* F-doped amorphous Ga-Zn-O (one F_O, Ga:Zn = 1:5), mean over sites: DD-PBE0 (remark: a learned potential made the glass; not checked against measurements; some of its traps are shallow in r2SCAN, and may ionise in a larger cell) (+/-) charge transition level below the CBM 0.01 eV
* N on O's site in amorphous Ga-Zn oxide (Ga:Zn = 2:1), mean over sites: HISS (remark: a learned potential made the glass; not checked against measurements, and a related check on crystals missed; a single hole may be bound too weakly) (+/0) charge transition level below the CBM 2.07 eV, (0/-) charge transition level below the CBM 1.69 eV, (+/0) charge transition level above the VBM 1.96 eV, (0/-) charge transition level above the VBM 2.35 eV
* an interstitial O2 molecule in amorphous In-Ga oxide (In:Ga = 1:5), at a site beside a void where it rests at charge 0 as a triplet O2 molecule, with O bonded to no metal, and O bonded to no metal: r²SCAN (remark: a learned potential made the glass; not checked against measurements, and a related check on crystals missed; one site in one model) (0/2-) charge transition level below the CBM 0.73 eV, (0/-) charge transition level below the CBM 0.95 eV, (-/2-) charge transition level below the CBM 0.51 eV
* self-trapped holes (a peroxide at charge +2) in amorphous In-Zn oxide (In:Zn = 5:1), on atoms within a few Å of an O site at the top of the valence band, originally bonded to In at 2.16 Å, In at 2.16 Å, In at 2.25 Å, In at 2.49 Å: HISS (remark: a learned potential made the glass; not checked against measurements, and a related check on crystals missed; one site in one model) (2+/0) charge transition level below the CBM 1.54 eV, (2+/0) charge transition level above the VBM 1.37 eV
* Cl on O's site in amorphous Ga-Zn oxide (Ga:Zn = 5:1), at an O site originally bonded to Ga at 1.81 Å, Ga at 1.92 Å, Zn at 2.02 Å: r²SCAN (remark: a learned potential made the glass; not checked against measurements; one site in one model; the ion has left its site, so it's more like an interstitial near a neutral vacancy; includes a lasting rearrangement of the glass) (+/-) charge transition level below the CBM -0.42 eV